DFT results

* non-crystalline InGaZnO4 formed by cooling at 3 kelvin per picosecond, O atom (bonded to 1 In, 1 Ga and 1 Zn; 3.91 Å from the defect) at interstitial H (charge -1; as a hydroxyl; nearest metals Ga at 2.3 Å, Zn at 2.5 Å, Zn at 2.6 Å, In at 3.0 Å and Zn at 3.1 Å): r²SCAN (remark: not checked against measurements; a learned potential made the glass; it may ionize in a larger cell; metals trap two of the electrons, and in HSE06 such forms are almost never as stable as charge +1; without the cell's charged background, about 0.2 eV higher per unit of positive charge; with the core hole its sign may differ) initial-state O 1s binding-energy shift (relative to its element's mean in the defect-free film) 0.05 eV, initial-state O 1s binding-energy shift (relative to the same atom without the defect) 0.34 eV